First-principles data

1. tristrontium tungstate (Sr<sub>3</sub>WO<sub>6</sub>) in #148, molybdenum-on-tungsten substitution (Mo<sub>W</sub>) (site 1 of 2), 1 in 4: HSE06 (remark: doubtful: it includes the strain energy of another functional's geometry) energy of substitution 1.2 eV
2. LaScNi<sub>4</sub> in #216: r2SCAN density of states within about 0.4 eV of the Fermi energy 0.658 states/eV per atom
3. ZrPtNi<sub>4</sub> in #216: LDA density of states within about 0.4 eV of the Fermi energy 1.097 states/eV per atom
4. Sc4HfNi5 in P4/mmm, (101) surface, 9.2 Å film: HSE06 work function φ 3.7 eV
5. In3Se2 in Fdd2, neutral Se interstitial, 30-atom cell, In-rich: r2SCAN E<sub>form</sub> 0.7 eV
6. Cr<sub>2</sub>SbTe<sub>6</sub> in #162: PBEsol (remark: not the ground state) a-axis lattice constant 7.001 Å, c lattice constant 5.650 Å, mass per unit volume 6.864 g/cm³, ⟨d<sub>NN</sub>⟩ 2.712 Å, shortest interatomic distance 2.680 Å
7. SrIrO4 in C2/c: r2SCAN a-axis lattice constant 5.394 Å, b-axis lattice constant 13.21 Å, c lattice constant 5.027 Å, mass per unit volume 6.378 g/cm³, ⟨d<sub>NN</sub>⟩ 1.996 Å, angle between the a and c axes of the conventional cell 91.98 °
8. TiSnTe<sub>4</sub> in #82, selenium-on-tellurium substitution (Se<sub>Te</sub>), 1 in 32: PBEsol theoretical occupied-unoccupied gap 0.000 eV
9. Bi<sub>2</sub>Sb<sub>4</sub>S<sub>3</sub>Te<sub>6</sub> in #8, sheet, 1 layer: HISS theoretical band gap E<sub>g</sub> 1.1 eV
10. WRu<sub>5</sub> in #189, (10-10) slab, 4.1 Å film: r2SCAN ⟨d<sub>NN</sub>⟩ 2.492 Å, distance between the top and bottom atomic planes of the slab 2.506 Å, shortest interatomic distance 2.463 Å
11. Sr2Rh4CuSb3 in C222, Au substituting for Rh (site 1 of 3), 1 in 12: PBEsol density of states within about 0.4 eV of the Fermi energy 0.641 states/eV per atom
12. Sc<sub>2</sub>RuZn<sub>2</sub> in #139, (101) slab, 12.6 Å film: HSE12s work function φ 3.1 eV
13. Pd5Cu4 in I4/mmm, (101) surface, 13.4 Å film: HSE03 theoretical band gap E<sub>g</sub> 0.0 eV
14. Ir<sub>3</sub>RhIn<sub>4</sub> in #139: mTASK density of states within about 0.2 eV of the Fermi energy 0.431 states/eV per atom
15. GaAl<sub>4</sub>As<sub>2</sub>Sb<sub>3</sub> in #119, zinc-on-gallium substitution (Zn<sub>Ga</sub>), 1 in 5: r2SCAN energy of substitution 0.7 eV
16. CaTi<sub>2</sub>O<sub>4</sub> in #63, nickel-on-titanium substitution (Ni<sub>Ti</sub>), 1 in 12: r2SCAN+rVV10 (remark: doubtful: it includes the strain energy of another functional's geometry) energy of substitution 3.4 eV